First-principles data

r2SCAN+rVV10 run on bare Mo(110), reaction MoCl5 → MoCl4* + Cl* at a full inhibitor layer of methanethiol (bound by MeSH → CH3S* + ½ H2; 7.8 per nm²), 1.54 nm² cell (remark: not checked against measurements; a product has no bond to the surface, and might desorb) finished: final-state energy with products adsorbed, relative to reactants at infinite separation = -1.64 eV
rev-vdW-DF2 run on reaction CH₃C(C)CHC(CH₂)CH₂* + O* → CH₃C(C)CC(CH₂)CH₂* + OH* on the Ru(101̄5) surface (remark: not checked against measurements) finished: reaction energy with each species adsorbed separately = 0.45 eV